Simulation summary

* ZnIn2SnSb4 (I-42m): r2SCAN+rVV10 κL along a at 300 K (BTE, r2SCAN) 11.19 W/m·K, κph(300 K) parallel to b from the Peierls–Boltzmann equation at the r²SCAN level 11.19 W/m·K, lattice contribution to the c-axis thermal conductivity at 300 K from Boltzmann transport theory at the r2SCAN level 10.70 W/m·K, phonon mean free path at 50% cumulative lattice thermal conductivity at 300 K (BTE, r2SCAN) 209.6 nm, lattice contribution to the thermal conductivity at 300 K (directional average, single isotope per element, r2SCAN + BTE) 11.14 W/m·K, proportion of heat-carrying phonon scattering due to four-phonon interactions in an r2SCAN BTE calculation at 300 K 19.9 %